DFT results

1. CHC(O)CH$_2$O/Cu(111) adsorption system: rev-vdW-DF2 shortest bond from adsorbate C to surface Cu 1.97 Å, shortest bond from adsorbate O to surface Cu 1.97 Å, longest C-H bond length within the adsorbate 1.11 Å, longest C-C bond length within the adsorbate 1.52 Å, longest C-O bond length within the adsorbate 1.44 Å